NbMoS2Se2 (Pm), As substituting for Se (site 4 of 4), 1 in 8 / r2SCAN+D3(BJ) / substitutional energy 1.8 eV
Cu3NiPt2 (C2/m, monoclinic), iron on the platinum site (Fe_{Pt}), 1 in every 12 substituted / PBEsol / substitutional energy 0.5 eV